First-principles data

According to r2SCAN meta-GGA, orthorhombic Sc₆NiRu₅ in Immm has a reflectivity at 450 nm of 38 %, a reflectivity at 550 nm of 42 %, a reflectivity at 633 nm of 39 % and a reflectivity at 650 nm of 40 %.